Within HSE06, TiO2 in I41/amd is found to have a theoretical band gap of 3.59 eV. Measurements on TiO2 (phase not stated) find a band gap of 3.2 eV.